{"formula": "P segregant at the coincidence interface between Rh(111) and β-Si3N4(0001)", "case": "solute substitution for Rh at a distance of 0.9 Å from the interface plane, one solute per 1.56 nm², 25:3 surface-cell coincidence, 30° rotation, strain on Si3N4 2% and 2%", "xc": "r2SCAN meta-GGA", "remark": "not checked against measurements; an idealized interface, with no sites tried inside the Si3N4", "segregation energy relative to a substitutional site in bulk Rh (negative = favorable segregation) [eV]": -0.90}
{"formula": "Zn segregated at the Σ5 (310)[001] symmetric tilt grain boundary in fcc Rh", "case": "Rh substitutional site, 2.3 Å off the boundary plane, 1 solute/0.91 nm²", "xc": "r2SCAN meta-GGA", "remark": "this method missed its lab check", "segregation energy relative to a substitutional site in bulk Rh (negative = favorable segregation) [eV]": -0.03}